| crystal | space group | system | functional | remark | ionization energy [eV] |
|---|---|---|---|---|---|
| Cd2HgSSe2 (110) | Cmc2_1 | slab thickness = 12.8 Å | MS1 | - | 5.79 |
| La2FeAlO6 (100) | I4/m | slab thickness = 10.8 Å | WC | not the ground state | 4.81 |
| LiZnCl3 | - | neutral missing Cl atom (VCl) (4-fold site) in a sheet, supercell of 40 atoms | r²SCAN+rVV10 | doubtful | 5.28 |
| Ba2MgP2 (100) | Cmc2_1 | slab thickness = 4.4 Å | r2SCAN | - | 2.43 |
| Cd4HgSe5 (11-20) | R3m | slab thickness = 8.6 Å | PBEsol | - | 5.61 |
| perovskite YGaO3 (001) | - | slab thickness = 10.5 Å | HSE03+SOC | - | 6.95 |
| Al2BP2As (11-20) | P3m1 | slab thickness = 9.2 Å | TM | - | 5.17 |
| Mg5S4Se (100) | I4/mmm | slab thickness = 5.6 Å | SG4 | - | 3.93 |